With DFT (PBEsol), we obtain for pyrochlore Hf2Dy2O7 (+1% strain applied along the [110] axis) a mean atomic volume of 12.8 Å³/atom.
With DFT-LDA, we obtain for Al3B5N8 (space group Pmm2) (external pressure of 2 GPa) an electron effective mass m* of 0.71 mₑ.
Calculations on SnSi2O6 (space group C2) (on the lattice of Si2GeO6) with RPBE yield a theoretical Eg^dir of 3.813 eV.
Calculations on AgSe (space group F-43m) with r2SCAN meta-GGA yield an electronic density of states near the Fermi level (within about 0.2 eV) of 0.887 states/eV per atom and a mean Fermi velocity ⟨vF⟩ of 5.076 10⁵ m/s.
With DFT (PBEsol), we obtain for ordered Sn0.5Si0.5C (space group P-4m2) (+1.5% (110) biaxial strain) a theoretical Eg^dir of 1.897 eV.
Calculations on Co2GaSn (space group P4/mmm) with SevenNet-l3i5 (machine-learned potential) (remark: doubtful: it relaxed to a cell whose proportions differ from the given one's by over 8%) yield a heat of formation of -0.08 eV per atom.
With r2SCAN meta-GGA, we obtain for Ag8S (space group F-43m) a mean atomic volume of 20.3 Å³/atom.
Calculations on Ga7N4P3 (space group R3m) (+2% uniaxial strain along [0001]) with DFT (PBEsol) yield a mean atomic volume of 15.0 Å³/atom.